Simulation summary

Crystal & Space group & Case & Method & Volume [Å³/atom] \\
\hline
ILa2Ni2 & P-6m2, no. 187 & - & PET-OMat-S (machine-learned potential) & 26.5 \\
CIn2Te & R3m, no. 160 & ε_biax = +1.5% in the (0001) plane & PET-MAD-S 1.6 (machine-learned potential) & 25.4 \\